Task: estimate the transition-state theory on rev-vdW-DF2//r2SCAN+rVV10 result for the reaction [C4H9S]* + Hf(NEtMe)4 → NEtMe* + [C4H9S]Hf(NEtMe)3 (Hf(NEtMe)4 = tetrakis(ethylmethylamido)hafnium) at a full inhibitor layer of butanethiol (bound by BuSH → C4H9S* + ½ H2; 6.1 per nm²), less one molecule per cell, on clean tungsten (110) surface (surface cell area 1.48 nm², p = 10 Pa) (remark: not checked against measurements; from a constrained structure, not a true saddle; the final products' energy is unknown; the reference layer relaxed to a lower form; with estimated vibrations).
Answer: log₁₀ of the net reaction rate per surface site (s⁻¹) at 150 °C, side reactions ignored -96.8, log₁₀ of the net reaction rate per surface site (s⁻¹) at 250 °C, side reactions ignored -79.7 and log₁₀ of the net reaction rate per surface site (s⁻¹) at 350 °C, side reactions ignored -68.0

Task: estimate the HSE06-D3(BJ)//r2SCAN+rVV10 result for the reaction O-H* + Ru(PhEt)(Et-chd) → O-Ru(PhEt)(Et-chd·H)* (Ru(PhEt)(Et-chd) = (1-ethyl-1,4-cyclohexadiene)(ethylbenzene)ruthenium) on wurtzite CoO(0001) with 5.7 bridging OH per nm² (a model of cobalt's native oxide) (1.40 nm² cell) (remark: not checked against measurements).
Answer: reaction energy from the separated reactants to the adsorbed products -0.18 eV

Q: What does transition-state theory on rev-vdW-DF2//r2SCAN+rVV10 give for the reaction [C6H6N]* + Ru(tmm)(CO)3 → [C6H6N]Ru(tmm)(CO)2* + CO (Ru(tmm)(CO)3 = tricarbonyl(trimethylenemethane)ruthenium) at a full inhibitor layer of aniline (bound by aniline → C6H6N* + ½ H2; 3.0 per nm²) on clean rhodium (111) surface (surface cell area 0.99 nm², p = 10 Pa) (remark: not checked against measurements; an unconfirmed saddle; its electronic state is in doubt; r2SCAN+rVV10's magnetism here may be an artefact; with estimated vibrations)?
A: The log₁₀ of the net reaction rate per surface site (s⁻¹) at 150 °C, side reactions ignored is -17.2, the log₁₀ of the net reaction rate per surface site (s⁻¹) at 250 °C, side reactions ignored is -14.4 and the log₁₀ of the net reaction rate per surface site (s⁻¹) at 350 °C, side reactions ignored is -12.4.

Task: estimate the transition-state theory on r2SCAN+rVV10 result for the reaction Hf(NMe2)4 → Hf(NMe2)3* + NMe2* (Hf(NMe2)4 = tetrakis(dimethylamido)hafnium) at a full inhibitor layer of CF3C2H4SH (bound by CF3C2H4SH → C3H4SF3* + ½ H2; 5.7 per nm²) on bare Ru(0001) (1.57 nm² cell, gas at 10 Pa) (remark: not checked against measurements; a surface atom is drawn up, over an unknown barrier; from a constrained structure, not a true saddle; the final products' energy is unknown; the inhibitors move aside, over an unknown barrier; with estimated vibrations).
Answer: log₁₀ of the net reaction rate per surface site (s⁻¹) at 150 °C, side reactions ignored -84.3, log₁₀ of the net reaction rate per surface site (s⁻¹) at 250 °C, side reactions ignored -69.4 and log₁₀ of the net reaction rate per surface site (s⁻¹) at 350 °C, side reactions ignored -59.3